Computed values

With DFT (r2SCAN), we obtain for SmO (#194) (P = 12 GPa) a total magnetic moment per atom of 2.98 μB/atom.

Calculations on hexagonal perovskite NiRbCl3 with DFT (PBEsol) yield a total magnetic moment per atom of 0.40 μB/atom.